DFT results

We ran r2SCAN on BaSn₄ (#119) and found that its calculated band gap Eg is 0.00 eV.
When Rb₂GeS₃ (#12) is calculated with DD-r2SCANH with spin-orbit coupling, the calculated band gap Eg is 4.58 eV.